According to r2SCAN, a (010) thin film of FrLi2As (approximately 14 Å thick, indexed in the ordered unit cell, with In on the outermost Li sites) has an ionization potential of 3.98 eV.

At the LDA level, the MgBeSe2(110) surface (space group I-42d) (8.0 Å thick) shows an ionization potential of 6.27 eV.

At the PBEsol level, a substitutional phosphorus impurity at the sulfur site (site 3 of 5) in a sheet of Mo3S5Te (1/15 substitution) (remark: doubtful) shows an ionization potential of 5.27 eV.

At the PBEsol level, the (11-20) surface of CsNa5Bi2 (space group P3m1) (10.9 Å film) shows an ionization potential of 3.08 eV.

At the HSE06 level, a (11-20) thin film of MgSn2As2 (approximately 8 Å thick, indexed in the ordered unit cell, with Pb on the outermost Sn sites) shows an ionization potential of 4.66 eV.

At the HLE17 level, a substitutional tellurium impurity at the selenium site (site 1 of 3) in a sheet of Hf2SSe3 (1/18 substitution) shows an ionization potential of 7.22 eV.

According to optPBE-vdW, a nanosheet of Hf5S5Se3Te2 (space group Cm) (2-layer stack) (remark: doubtful) has an ionization potential of 5.24 eV.

According to HSE06, the LaY3S6(010) surface (space group P2_1/m) (7.9 Å thick) has an ionization potential of 6.18 eV.